The reaction Ge2H5* + H* → GeH2* + GeH4(g) (elimination from an adsorbed fragment; the group's GeH3 leaves with the other site's H, and its Ge atom bonds to that site) at two bonded surface atoms (Si-Ge2H5 and Si-H) on otherwise H-terminated Si(110) (simulation cell of area 1.25 nm²) was studied in r²SCAN+rVV10, where its zero-point correction to the reaction energy to the separated products equals -0.05 eV. Within r²SCAN+rVV10, the etch step (*Ge)2GeBr2 + Br2(g) → (*Ge)GeBr3 + *GeBr (Br2 breaking the Ge-Ge back bond; once the site has reacted with 1 HBr) on Ge(100)-(2×1):H with one H per dimer atom (in-plane cell area of 1.28 nm²) is found to have a ZPE correction to ΔE_rxn (product relative to separated reactants) of 0.01 eV.